First-principles data

Calculations on the (010) ordered K0.8Na0.2Cl surface (#71) (slab thickness = 12.3 Å) with DFT (LDA) yield a calculated bandgap of 5.0 eV.
Calculations on the (010) Fe3Ni surface (#65) (slab thickness = 5.8 Å) with DFT-PBEsol yield a magnetic moment per atom of 2.2 μB per atom.